First-principles data

Q: What does Boltzmann equation in r²SCAN give for cubic Ru-Sn compound RuSn in P2$_{1}$3?
A: The wave-like tunneling fraction of the lattice thermal conductivity at 300 K from the Boltzmann transport equation with r2SCAN is 2.58 %, the max/min LTC anisotropy at 300 K (DFT-r2SCAN + BTE) is 1.00, the lattice contribution to the thermal conductivity along the least conducting axis at 300 K, calculated by solving the BTE with the r²SCAN functional is 5.02 W/mK, the mean relative phonon linewidth at 300 K (BTE, r2SCAN) is 1.00 % and the isotropic average of the lattice thermal conductivity at 300 K at the r2SCAN level is 5 W/mK.

Task: estimate the Boltzmann equation in r²SCAN result for monoclinic Cu$_{2}$MgGeSeS$_{3}$ in Cm.
Answer: wave-like tunneling fraction of the lattice thermal conductivity at 300 K from the Boltzmann transport equation with r2SCAN 2.60 %, max/min LTC anisotropy at 300 K (DFT-r2SCAN + BTE) 1.13, lattice contribution to the thermal conductivity along the least conducting axis at 300 K, calculated by solving the BTE with the r²SCAN functional 5.08 W/mK, mean relative phonon linewidth at 300 K (BTE, r2SCAN) 2.91 % and isotropic average of the lattice thermal conductivity at 300 K at the r2SCAN level 5.4 W/mK